Compound  Symmetry  Functional  Volume per atom [Å³/atom]
orthorhombic Li-Mg-Ag compound LiMg2Ag2  Cmcm, orthorhombic  DFT-r2SCAN  17.8